Simulation summary

According to HSE06-D3(BJ)//r²SCAN+rVV10, the reaction O-H* + MoO2Cl2 → O-MoO2Cl* + HCl at a full inhibitor layer of butylphosphonic acid (bound by BuPO3H2 + OH* → PC4H10O3* + H2O; 4.5 per nm²), less one molecule per cell, on hydroxylated m-ZrO₂(1̄11) with 4.5 × 10¹⁴ bridging OH/cm² (surface cell area 1.33 nm²) (remark: not checked against measurements; from a constrained structure, not a true saddle; the reference layer relaxed to a lower form) has an ETS − E(separated reactants) of 0.17 eV, a transition-state energy relative to the adsorbed state of 1.19 eV and an inhibitor-induced shift in transition-state energy (inhibited minus uninhibited surface, each at its best site) of 2.50 eV.
At the PBEsol level, a nearest-neighbor Cl_O–Vac_O pair in magnesia (most stable configuration on the diffusion path) (remark: a rival form or path lies close; not checked against measurements) shows a defect relaxation volume in charge state +3 at EF = E_VBM of 23.9 Å3 and an Ω_rel for q = +3 with EF at the conduction-band minimum of 53.2 Å3.
According to scalar-relativistic r²SCAN, an isolated pair of neutral Cr and Pt atoms (lowest electronic state found) has an energy of the highest occupied orbital at an internuclear distance of 0.7 Å of -4.39 eV, an energy of the highest occupied orbital at an internuclear distance of 0.8 Å of -4.23 eV, an energy of the highest occupied orbital at an internuclear distance of 0.9 Å of -4.24 eV, an energy of the highest occupied orbital at an internuclear distance of 1 Å of -4.23 eV, an energy of the highest occupied orbital at an internuclear distance of 1.1 Å of -4.15 eV and an energy of the highest occupied orbital at an internuclear distance of 1.2 Å of -4.19 eV.
According to HSE06, a Vac_O center in monoclinic IGZO (space group P2/m) (chemically ordered cations, lowest-energy relaxed structure in each charge state) (remark: not checked against measurements) has a relaxation volume ΔV_rel of the 0 charge state of -4.4 Å3, a formation energy sensitivity to equibiaxial tensile strain in the (001) plane for the defect with charge 0, ∂E_form/∂ε of 126 meV/% and a strain derivative of the defect formation energy under uniaxial tension along [100], charge state 0 of 43 meV/%.
According to transition-state theory on rev-vdW-DF2//r²SCAN+rVV10, Mo(CO)6 adsorbed on a full inhibitor layer of butyltrihydroxysilane (bound by Si(nBu)(OH)3 + NH2* → SiC4H11O3* + NH3; 3.4 per nm²) on a-Si₃N₄ slab terminated by NH₂ (4.3 nm⁻²) and NH (4.3 nm⁻²) (surface cell area 1.16 nm², p = 10 Pa) (remark: not checked against measurements; one patch of a glass that a learned potential made; the slab has a lower form; with estimated vibrations) has a log10 θeq of the intact molecule at 250 °C, neglecting reactions of -9.3.
According to PBEsol on r²SCAN+rVV10 geometries, anatase TiO2 with 2 Sc for Ti and 1 O vacancy in 12 formula units (lowest arrangement found, stress-free, space group P1, the ideal anatase cell's axes a ≤ b) (remark: not checked against measurements) has a mean Born effective charge Z*aa of Ti of 6.13 e, a site-averaged b-axis Born effective charge of titanium of 5.38 e, an avg. Ti Born effective charge (BEC, cc component) of 5.36 e, a mean Born effective charge Z*aa of Sc of 4.46 e, a site-averaged b-axis Born effective charge of scandium of 4.24 e and an avg. Sc Born effective charge (BEC, cc component) of 4.23 e.
According to HSE06-D3(BJ)//r²SCAN+rVV10, the reaction O-H* + Hf(NMe2)4 → O-Hf(NMe2)3* + HNMe2 (Hf(NMe2)4 = tetrakis(dimethylamido)hafnium) at a full inhibitor layer of 3-hexyne (bound by hexyne + H* → C6H11*; 2.7 per nm²), less one molecule per cell, on amorphous TiO₂ surface bearing 4.1 OH groups per nm² (surface cell area 1.46 nm²) (remark: not checked against measurements; one patch of a glass that a learned potential made; the top may be a constrained point on the way into the layer) has an ETS − E(separated reactants) of -0.57 eV and an inhibitor-induced shift in transition-state energy (inhibited minus uninhibited surface, each at its best site) of 1.76 eV.
According to scalar-relativistic CCSD(T), the Si + Pb system (two neutral atoms in free space) (lowest electronic state found, classical scattering, repulsive part of the potential, vs. center-of-mass energy) (remark: not checked against measurements) has a momentum-transport cross section for collisions at 100 eV of 4.23 Å² and a momentum-transport cross section for collisions at 300 eV of 2.62 Å².
At the ωB97M-V/C-PCM//B3LYP-D4 level, the aqueous cleavage of the Si-N bond of Si(NH2)2F-NHSiH3 (a cluster model of silicon nitride) by OH⁻ (4 further explicit waters, etchant at 1 mol/L, associative path) (remark: this method missed its lab check; in ωB97M-V/SMD it lies below a neighboring minimum, so is no barrier from that side) shows a relative Gibbs energy of TS3 (Si-N scission and H transfer, 25 °C, separated reactants = 0) of 19.6 kJ mol⁻¹.
According to ωB97M-V//r²SCAN+rVV10, an inhibitor layer of trimethoxy(propyl)silane (bound by Si(nPr)(OMe)3 → SiC5H13O2* + CH3O*) on amorphous MoO₃ with 4.1 × 10¹⁴ OH/cm² (model of Mo native oxide) (surface cell area 1.46 nm²) (remark: r2SCAN+rVV10 missed its lab check on layers' densities and losses; not fully relaxed; one patch of a glass that a learned potential made; the reference surface relaxed to a lower form) has a ΔE_rxn per added molecule, 0.7 → 1.4 nm⁻² of -1.23 eV and a ΔE_rxn per added molecule, 1.4 → 2 nm⁻² of -0.38 eV.
At the HSE06 level, a-SiO₂/a-InGaZnO₄ interface with a nearby oxygen vacancy (d = 3.2 Å from interface 1 into a-SiO₂, local coordination 2 × Si, EF = EV (a-InGaZnO₄), μ ref. O₂ molecule) (remark: one site in one model; not checked against measurements) shows a ΔEf, charge state +1 of 4.18 eV and a ΔEf, charge state 0 of 5.24 eV.
According to r2SCAN, a Zn atom (neighbours O at 1.87, 1.91, 2.07 and 2.23 Å; H at 1.96 Å; nearest metal Zn at 2.88 Å; 1.96 Å from the defect) at an O vacancy holding two H (charge +1; as two H on metals; the missing O was bonded to 2 In, 1 Ga and 1 Zn; nearest metals In at 2.1 Å, In at 2.1 Å, Ga at 2.3 Å, Zn at 2.8 Å and Ga at 3.3 Å) in a-In–Ga–Zn–O with cation ratio In:Ga:Zn = 3:1:2 (remark: a learned potential made the glass; this form is never the stable one in HSE06) has a s-like net spin within the atom's PAW radius of -0.010 electrons, a np↑ − np↓ within the atomic PAW sphere of -0.004 electrons and a d contribution to the atomic spin moment inside the PAW sphere of 0.055 electrons.
According to r²SCAN+rVV10//rev-vdW-DF2, HCOOH* → CHOH* + O* on Ru(0001) already carrying 5.9 × 10¹⁴ CO/cm² (supercell area of 1.02 nm²) (remark: not checked against measurements; an adsorbed state may be short-lived) has an energy change of the surface reaction, each species adsorbed on its own of -0.55 eV.
At the r²SCAN+rVV10 level, a surface Ga atom (bonded to 3 O, and to Cl of the adsorbate; 0.1 Å below the adsorbate-free surface's top heavy atom; one of 2 alike) beside the adsorbed product of the step HfCl4 → HfCl3* + Cl* on bare β-Ga2O3(010) (coverage 0.73 per nm²) (remark: the surface is metastable, as it has a lower form; the product may have lower forms) shows a smallest bond length d(Ga–O) of 1.80 Å, a longest Ga–O bond length of 1.86 Å and a Ga–Cl bond length to the adsorbate of 2.38 Å.
At the HSE06 level, O on an outer site of N in free-standing monolayer WSi2N4 (remark: such values missed their lab check) shows a (+/-) level relative to the valence band maximum of 1.97 eV, a (+/-) level's depth below the conduction band minimum of 0.67 eV and an ε(+1/-1) vs. vacuum of -3.51 eV.
According to RPBE + harmonic transition-state theory on rescaled r²SCAN geometries and vibrations, Br migration by the interstitial mechanism in Mo (space group Im-3m) (remark: not checked against measurements; the small cell strains the interstitial, raising its energy; the small cell strains the saddle, raising its energy; rough, as the barrier is comparable to kT; most of the impurity would be trapped at vacancies, so a measured diffusivity would be lower) has a common logarithm of the diffusion constant in m² s⁻¹ at 100 °C of -8.6, a common logarithm of the diffusion constant in m² s⁻¹ at 400 °C of -8.3, a common logarithm of the diffusion constant in m² s⁻¹ at 800 °C of -8.2, a diffusion activation energy Q (from the slope of the Arrhenius plot at 400 °C) of 0.04 eV and a log₁₀[D₀/(m² s⁻¹)] at 400 °C of -8.0.